Simulation summary

crystal  case  method  remark  energy of mixing from FeS and FeSe as such sheets [meV/atom]
ordered FeSe0.25S0.75  isolated sheet  SevenNet-0 (machine-learned potential)  doubtful: the cell and its end members may not have kept one structure  -18.59
Fe2SeS  sheet  DFT (LDA)  doubtful: the cell and its end members may not have kept one structure  -5.798